DFT results

1. TiSnS2Se2 (P3m1): MACE-MPA-0+D3(BJ) (machine-learned potential) frequency of the lowest Γ-point optical mode (negative values denote imaginary frequencies) 19.94 1/cm
2. LiC (Immm), +1% (001) biaxial strain: HSE06@PBE computed energy gap 4.73 eV
3. TaW2MoSe8 (P3m1): r2SCAN meta-GGA (remark: doubtful: it includes the strain energy of another functional's geometry) heat of formation -0.71 eV atom⁻¹
4. Mg3FeSi2O8 (Pmc21), -1% (001) biaxial strain: MACE-MPA-0 (machine-learned potential) elastic strain energy 1.720 meV per atom, mean in-plane stress σ_∥ (positive = tensile) -2.527 GPa
5. beta-Si3N4 (P63/m), +1.5% shear strain between [1-100] and [11-20]: GGA-PBE effective mass of electrons 0.50 m0 [measured: Si3N4 (amorphous): electron mass 0.5 m_e (film, approximate value)]
6. TaTi3Si3Ge (Pmm2): GGA-PBEsol volume per atom 14.9 Å³/atom
7. C15 ZrZn2: GGA-PBEsol (remark: doubtful: it includes the strain energy of another functional's geometry) heat of formation -0.30 eV atom⁻¹ [measured: formation enthalpy -148 kJ/mol (298 K)]
8. HfTi3Si3Ge (Pm), -1% uniaxial strain parallel to [001]: GGA-PBE largest Si–ligand distance in the first coordination shell 2.860 angstrom, mean transverse normal strain 0.287 %
9. Sr2ZrHfO6 (I4/m): GGA-PBEsol volume per atom 13.6 Å³/atom
10. alpha-MoTe2, -1.5% (0001) biaxial strain: GLLB-SC directionally averaged hole effective mass (harmonic mean) 0.742 m0
11. CaCu5-type LaCo5, +0.8% (11-20) biaxial strain: GGA-PBEsol strain along the (11-20) plane normal -1.099 %
12. tetragonal GeS2 (I-42d), -1% (110) biaxial strain: PET-OMAD-S (machine-learned potential) elastic strain energy 0.659 meV per atom, mean in-plane stress σ_∥ (positive = tensile) -0.453 GPa
13. HgHfCO (P3m1): GGA-PBEsol frequency of the lowest Γ-point optical mode (negative values denote imaginary frequencies) -36.42 1/cm
14. InAlSb2 (Cm), +2% uniaxial strain parallel to [010]: GGA-PBEsol largest Sb–ligand distance in the first coordination shell 3.073 angstrom, mean transverse normal strain -0.869 %
15. SnCuO2 (P4mm): r²SCAN+D3(BJ) (remark: doubtful: it relaxed to a cell whose proportions differ from the given one's by over 8%) heat of formation -0.90 eV atom⁻¹
16. La3Ti2AlO9 (P4/mmm), +1% biaxial strain in the (100) plane: r2SCAN meta-GGA lattice constant c 11.79 angstrom, theoretical density 6.348 g/cm3, mean distance to the closest neighbouring atom 2.085 angstrom, smallest first-neighbour distance of oxygen 1.864 angstrom, largest O–ligand distance in the first coordination shell 2.049 angstrom, strain along the (100) plane normal -0.649 %